RPBE on rescaled r2SCAN geometries predicts that a free-standing (111) slab, 0.64 nm thick, of tantalum mononitride (TaN) in Fm$\bar{3}$m, No. 225 (5 atomic layers, both faces Ta-terminated) has a density of states at the Fermi level of 0.434 states/(eV atom).